According to HSE06, LuGeSi [#63] has a frequency of the lowest Γ-point optical mode (negative values denote imaginary frequencies) of 83.10 cm^-1.
According to PBEsol, V2SnBaO8 [#164] has a frequency of the lowest Γ-point optical mode (negative values denote imaginary frequencies) of -41.00 cm^-1, a mean high-frequency relative permittivity of 3.625, a direction-averaged n(0) of 1.904 and an extraordinary minus ordinary refractive index of -0.062.
At the PET-OMat-S (machine-learned potential) level, SnNiErLi [#216] shows a frequency of the lowest Γ-point optical mode (negative values denote imaginary frequencies) of 143.2 cm^-1.
According to PBEsol, B4P3As [#156] (applied [11-20]–[1-100] shear of +1.2%) has a frequency of the lowest Γ-point optical mode (negative values denote imaginary frequencies) of 130.8 cm^-1, a mean high-frequency relative permittivity of 9.402 and a direction-averaged n(0) of 3.066.
According to PET-OMAD-S (machine-learned potential), CaGe2S3 [#139] has a frequency of the lowest Γ-point optical mode (negative values denote imaginary frequencies) of -115.8 cm^-1.
According to rVV10, SbO2IF8 [#14] has a frequency of the lowest Γ-point optical mode (negative values denote imaginary frequencies) of 35.22 cm^-1.
According to HSE06, ScPtAu2 [P4/mmm] has a frequency of the lowest Γ-point optical mode (negative values denote imaginary frequencies) of 78.37 cm^-1.
According to PBEsol, KBaAs [P-62m] has a frequency of the lowest Γ-point optical mode (negative values denote imaginary frequencies) of 41.73 cm^-1.
At the PBEsol level, AuInGa4Se8 [P-42m] shows a frequency of the lowest Γ-point optical mode (negative values denote imaginary frequencies) of 29.03 cm^-1.
According to HSE06, AuCd6 [#148] has a frequency of the lowest Γ-point optical mode (negative values denote imaginary frequencies) of 34.07 cm^-1.
According to r2SCAN, an ultrathin sheet of MgCl2 (under an in-plane biaxial strain of -0.5%) has a frequency of the lowest Γ-point optical mode (negative values denote imaginary frequencies) of 157.5 cm^-1.
According to r2SCAN, Au6TaSb [#123] has a frequency of the lowest Γ-point optical mode (negative values denote imaginary frequencies) of 23.36 cm^-1.
According to PBEsol, Sc2V3Rh [R-3m] has a frequency of the lowest Γ-point optical mode (negative values denote imaginary frequencies) of 103.9 cm^-1.
At the optPBE-vdW level, Sc2MgGeO6 [#187] shows a frequency of the lowest Γ-point optical mode (negative values denote imaginary frequencies) of 12.70 cm^-1.
At the MACE-MPA-0 (machine-learned potential) level, GaMoTi4 [#124] shows a frequency of the lowest Γ-point optical mode (negative values denote imaginary frequencies) of 67.90 cm^-1.
According to PBEsol, AlGaIn2Sb4 [#38] ((001) in-plane biaxial strain of +1%, no out-of-plane cell relaxation) has a frequency of the lowest Γ-point optical mode (negative values denote imaginary frequencies) of 35.16 cm^-1.